DFT results

tetragonal LaNiSi in I41md, tetragonal was studied in DFT-LDA, where its density of states within about 0.2 eV of the Fermi energy equals 0.752 states/eV per atom.
orthorhombic Ta3Mn3Sb2 in Pmm2, orthorhombic (+2.4% biaxial strain in the (010) plane) was studied in GGA-PBE, where its unit cell dimension a equals 5.197 Å, its unit-cell edge length b equals 5.137 Å, its lattice parameter c equals 5.165 Å, its crystal density equals 11.45 g cm⁻³, its mean NN distance equals 2.631 Å and its shortest Sb–neighbor distance in the first coordination shell equals 2.763 Å.
Within HSE06@PBE, C5SnN8 in I-4 is found to have a calculated smallest direct gap of 2.200 eV.
rhombohedral ScGaN2 in R-3m, rhombohedral (+0.5% biaxial strain in the (10-10) plane) was studied in PW91, where its calculated band gap equals 1.5 eV.
cubic Mn in Im-3m, cubic was studied in MACE-MPA-0 (machine-learned potential) (remark: not the ground state), where its Voigt–Reuss–Hill shear modulus equals 77.23 GPa, its Hill-averaged Young's modulus equals 189.3 GPa, its C11 equals 161.3 GPa, its C12 equals 91.63 GPa and its C44 equals 130.5 GPa. In the lab, Mn (I-43m) shows a shear modulus of 76.49 GPa and a Young's modulus of 196.13 GPa (298 K).
rhombohedral Mg2CdZn2Se5 in R3m, rhombohedral was studied in MACE-MPA-0 (machine-learned potential), where its bulk modulus B equals 48 GPa.
NbMoN2 in Pmm2 was studied in GGA-PBEsol, where its crystal density equals 8.765 g cm⁻³, its mean NN distance equals 2.188 Å, its unit cell dimension a equals 2.838 Å, its unit-cell edge length b equals 2.891 Å, its lattice parameter c equals 5.008 Å and its average distance from the Nb site to its 6 nearest neighbors equals 2.196 Å.
Within GGA-PBE, monoclinic Ga3Al3Sb3Bi2As in Cm, monoclinic (at 4.5 GPa) is found to have a volume per atom of 28 Å³ per atom.
spinel Co2TiO4 in Fd-3m, cubic was studied in DFT-LDA, where its total magnetic moment per atom equals 0.3 Bohr magnetons per atom.
rhombohedral CuInC2O6 in R-3, rhombohedral (+2.25% biaxial strain in the (0001) plane) was studied in HSE, where its calculated band gap equals 2.1 eV.
tetragonal zircon BiVO4 in I41/amd, tetragonal was studied in B3LYP, where its calculated band gap equals 4.1 eV.
monoclinic Mg2Zn3O5 in C2/m, monoclinic (+1.5% shear strain between [010] and [100]) was studied in GGA-PBE, where its calculated smallest direct gap equals 2.577 eV. In experiments on Zn0.6Mg0.4O (alloy, wurtzite, P63mc), the optical gap is 4.35 eV (film, 298 K, direct-gap plot, excitonic edge, barrier layer, optical transmittance).